DFT results

When a cobalt dopant on an aluminum site (CoAl) in wurtzite AlN (charge 0, spin 2, about Cs symmetry, nucleus: Al with 4 N at 1.89 to 1.91 Å, 3.06 Å from the atom with the most spin) is calculated with PBEsol on HSE06 geometries (remark: not a gapped ground state in this method), the ²⁷Al C_Q is 2.61 MHz and the atomic spin population (Voronoi partitioning) is 0.012 electrons.

We ran PBEsol on HSE06 geometries on a complex of a zinc dopant on an aluminum site and a gallium dopant on an aluminum site (ZnAl–GaAl) in α-Al2O3 (charge +1, spin 1, about C1 symmetry, nucleus: Al with 6 O at 1.83 to 1.99 Å, 1.89 Å from the atom with the most spin) (remark: HSE06, which gave the structure, may spread the hole too far) and found that its ²⁷Al C_Q is -2.27 MHz and its atomic spin population (Voronoi partitioning) is -0.003 electrons.